Sc₅Si₃ (P6₃/mcm, no. 193), Ta_Sc defect (8-fold site), substitution level 1/30
functional: SOGGA
remark: doubtful: it includes the strain energy of another functional's geometry
substitutional energy: 0.51 eV

Y2Cu2Te (P-6m2), Co substituting for Cu (site 2 of 2), 1 in 12
functional: GAM
remark: doubtful: it includes the strain energy of another functional's geometry
substitutional energy: 0.36 eV

strontium zincate (P3₁21, no. 152), N_O defect, substitution level 1/18
functional: HSE06 hybrid DFT
substitutional energy: 5.04 eV

ZrZn₃ (P6₃/mmc, no. 194), Nb_Zr defect, substitution level 1/6
functional: r2SCAN meta-GGA
substitutional energy: 0.94 eV

InGa5As6 (P-4m2), Si substituting for Ga (site 3 of 3), 1 in 20
functional: MACE-MPA-0 (machine-learned potential)
substitutional energy: 0.95 eV

palmierite-type Ba₃Nb₂O₈, Bi_Nb defect, substitution level 1/4
functional: PET-MAD-S 1.6 (machine-learned potential)
substitutional energy: 8.11 eV

ordered Zr₂Ga₀.₅Al₀.₅ (P4/mcc, no. 124), Pb_Ga defect, substitution level 1/4
functional: PET-MAD-S 1.6 (machine-learned potential)
substitutional energy: 0.78 eV

Pd₂CuSn (P4/mmm, no. 123), Ga_Sn defect, substitution level 1/8
functional: HSE06 hybrid DFT
substitutional energy: -0.26 eV

CsC₂O₂ (C2/m, no. 12), B_C defect, substitution level 1/16
functional: r2SCAN meta-GGA
substitutional energy: -0.49 eV

Chevrel-phase Mo₃Se₄, Te_Se defect (3-fold site), substitution level 1/16
functional: r2SCAN meta-GGA
substitutional energy: 0.54 eV

bismuth(I) bromide (P1̄, no. 2), Ge_Bi defect (site 3 of 4), substitution level 1/16
functional: r2SCAN meta-GGA
remark: doubtful: it includes the strain energy of another functional's geometry
substitutional energy: 1.16 eV

B₄PAs₂Sb (R3m, no. 160), Ge_B defect (next to 4 As), substitution level 1/16
functional: MACE-MPA-0 (machine-learned potential)
substitutional energy: 1.04 eV

CaRuRhC₂ (I4̄m2, no. 119), Mn_Ru defect, substitution level 1/5
functional: TPSS
remark: doubtful: it includes the strain energy of another functional's geometry
substitutional energy: -0.43 eV

Au₅Cu₄Al (P4/mmm, no. 123), Hg_Au defect (next to 2 Au and 8 Cu), substitution level 1/20
functional: SCAN+rVV10
remark: doubtful: it includes the strain energy of another functional's geometry
substitutional energy: 0.46 eV

YZrAs (P4/nmm, no. 129), P_As defect, substitution level 1/8
functional: SG4
substitutional energy: -0.17 eV

yttrium tetraboride (P4/mbm, no. 127), P_B defect (site 1 of 3), substitution level 1/32
functional: mBEEF
remark: doubtful: it includes the strain energy of another functional's geometry
substitutional energy: 3.67 eV